DFT results

Crystal; Space group; Case; Functional; Remark; Result; measured
wurtzite CdSe; -; under biaxial strain of +2% in the (10-10) plane; HSE06 hybrid DFT; -; "calculated minimum direct band gap 1.372 eV; strain energy per atom 5.181 meV/atom; direction-averaged in-plane stress σip (positive for tension) 1.429 GPa"; unstrained CdSe (P63mc): band gap 1.74 eV (300 K)
BaO3Pd; P63mc; uniaxial strain ε = -1.2% along [11-20]; BLYP; -; calculated minimum direct band gap 1.475 eV; -
F5GaLi2; P4/mmm; -; HISS; -; calculated minimum direct band gap 8.552 eV; -
As2Se3; R-3m; under biaxial strain of +3.6% in the (0001) plane; optPBE-vdW; doubtful: the gap is so narrow that the bands may be crossed or inverted; calculated minimum direct band gap 0.046 eV; unstrained As2Se3 (phase not stated): smallest direct gap 2.2 eV (single crystal, optical absorption and photoconduction)
IrRbSe2; R3m; -; M11; -; calculated minimum direct band gap 6.430 eV; -
GeO3Zn; Amm2; +3% axial strain along [010] at fixed cross-section; DFT-LDA; -; calculated minimum direct band gap 1.378 eV; -
Pb3S2Se3Sn2; R3m; -; rMS-RPBEl; doubtful: the gap is so narrow that the bands may be crossed or inverted; calculated minimum direct band gap 0.137 eV; -
wurtzite SZn; P63mc; 4 GPa; HSE06 hybrid DFT; -; calculated minimum direct band gap 3.533 eV; SZn (2H, P63mc) at ambient pressure: band gap 3.91 eV (2 K, gap at Gamma)
MgBe4S2Se3; R3m; -; rVV10; -; calculated minimum direct band gap 3.541 eV; -
HgSe4Zn3; P3m1; -; HSE06 hybrid DFT; -; calculated minimum direct band gap 1.215 eV; -
KNa2O3PS; Cm; -; M05-2X; -; calculated minimum direct band gap 8.251 eV; -
Mg2O4Ti; Imma; -; GGA-PBEsol; -; calculated minimum direct band gap 3.504 eV; -